PuAl2 [Fd-3m], neutral Al-on-Pu antisite, 24-atom cell, Pu-rich; PBEsol; formation energy 2.33 eV